formula	system	theory	remark	result
aqueous hydrolysis of the germanium model compound Ge(OH)F2-GeH3 at the Ge-Ge bond	in neat water with 3 additional explicit waters, associative route	LC-ωPBE-D3(BJ)/SMD//B3LYP-D4	this method missed its lab check; ωB97M-V's barriers for Ge and SiGe are far above those from measured etch rates	Gibbs energy barrier at 25 °C (largest rise from the reactants or any minimum reached first) 190.2 kJ/mol; log10 of the Eyring rate per bond in s⁻¹ (25 °C, in pure water) -20.5
Si-N bond breaking by H2O (aqueous, Si3N4 cluster model Si(NH2)2(OH)-NHSiH3)	in neat water with 6 additional explicit waters, associative route	ωB97M-V/C-PCM//B3LYP-D4	this method missed its lab check; ωB97M-V's Si-N barriers are far below those from measured etch rates	Gibbs energy barrier at 25 °C (largest rise from the reactants or any minimum reached first) 57.7 kJ/mol; log10 of the Eyring rate per bond in s⁻¹ (25 °C, in pure water) 2.7
wet-etch reaction in which liquid water breaks the Si-Si bond of silicon modeled as a Si(OH)3-SiH(SiH3)2 cluster	in neat water with 3 additional explicit waters, associative route	r2SCAN-D4/SMD//B3LYP-D4	this method missed its lab check	Gibbs energy barrier at 25 °C (largest rise from the reactants or any minimum reached first) 74.2 kJ/mol; log10 of the Eyring rate per bond in s⁻¹ (25 °C, in pure water) -0.2
wet-etch step in which H3PO4 in water breaks the Si-N bond of the SiCN cluster model SiF3-NHCH3	3 additional explicit water molecules, 1 M etchant, associative pathway, not the lowest path found	ωB97M-V/C-PCM//B3LYP-D4	this method missed its lab check; rough, as a constrained structure stands in for a saddle; ωB97M-V's Si-N barriers are far below those from measured etch rates	Gibbs energy barrier at 25 °C (largest rise from the reactants or any minimum reached first) 74.1 kJ/mol
HF attack on Ge(OH)3-F with Ge–F cleavage in water	extra explicit waters: 3, etchant: 1 M, mechanism: associative	ωB97M-V/C-PCM//B3LYP-D4	this method missed its lab check	Gibbs energy barrier at 25 °C (largest rise from the reactants or any minimum reached first) 25.4 kJ/mol; log10 of the Eyring rate per bond in s⁻¹ (25 °C, 1 mol/L of etchant) 8.3
cleavage of the Si–N bond in the cluster model Si(OSiH3)(NH2)2–NHSiH3 of silicon oxynitride by OH⁻ and N(CH3)4⁺ in water	extra explicit H2O: 3, etchant: 1 mol/L, preassociated, mechanism: associative	PBE0-D3(BJ)/SMD//B3LYP-D4	this method missed its lab check; probably overstates the barrier, as another protonated group would leave first; ωB97M-V's Si-N barriers are far below those from measured etch rates	Gibbs energy barrier at 25 °C (largest rise from the reactants or any minimum reached first, even off the path) 60.2 kJ/mol; log10 of the Eyring rate per bond in s⁻¹ (25 °C, 1 mol/L of preassociated etchant) 2.3
the aqueous cleavage of the Si-N bond of SiF3-NHCH3 (a cluster model of SiCN) by HF	3 further explicit waters, etchant at 1 mol/L, an alternative to the lowest path found, associative path	PBE0-D3(BJ)/SMD//B3LYP-D4	this method missed its lab check; rough, as a constrained structure stands in for a saddle; ωB97M-V's Si-N barriers are far below those from measured etch rates	Gibbs energy barrier at 25 °C (largest rise from the reactants or any minimum reached first) 75.1 kJ/mol
Si-H bond of Si(OSiH3)(SiH3)2-H, a model cluster for native silicon oxide, oxidized by aqueous H2O2 with added HCl	3 explicit H2O added, c(etchant) = 1 mol/L, etchant parts already associated, alternative path other than the lowest, one-step oxidation	ωB97M-V/SMD//B3LYP-D4	this method missed its lab check; probably too high, as this functional overestimates saddles with a long O-O bond	Gibbs energy barrier at 25 °C (largest rise from the reactants or any minimum reached first) 130.2 kJ/mol
Si-N bond breaking by H2O (aqueous, Si3N4 cluster model Si(NH2)3-NH2)	in neat water with 4 additional explicit waters, associative route	ωB97M-V/C-PCM//B3LYP-D4	this method missed its lab check; ωB97M-V's Si-N barriers are far below those from measured etch rates	Gibbs energy barrier at 25 °C (largest rise from the reactants or any minimum reached first) 84.7 kJ/mol; log10 of the Eyring rate per bond in s⁻¹ (25 °C, in pure water) -2.0
aqueous hydrolysis of the Si-O bond of the silicon cluster model SiH(SiH3)2-OH	in neat water with 3 additional explicit waters, associative route	ωB97M-V/SMD//B3LYP-D4	this method missed its lab check	Gibbs energy barrier at 25 °C (largest rise from the reactants or any minimum reached first) 95.8 kJ/mol; log10 of the Eyring rate per bond in s⁻¹ (25 °C, in pure water) -4.0
hydrolysis of the Si–O bond of Si(OH)3-OH in aqueous solution	1 additional explicit water molecule(s), neat water, associative pathway	LC-ωPBE-D3(BJ)/SMD//B3LYP-D4	this method missed its lab check	Gibbs energy barrier at 25 °C (largest rise from the reactants or any minimum reached first) 105.1 kJ/mol; log10 of the Eyring rate per bond in s⁻¹ (25 °C, in pure water) -5.6
Si–O scission (cluster: Si(CH3)(OH)2-OSiH3, model for: low-k SiCOH, etchant: aq. H3PO4 with H3O⁺)	3 additional explicit water molecules, 1 M preassociated etchant, direct pathway without an adduct, not the lowest pathway found	LC-ωPBE-D3(BJ)/SMD//B3LYP-D4	this method missed its lab check	Gibbs energy barrier at 25 °C (largest rise from the reactants or any minimum reached first) 77.9 kJ/mol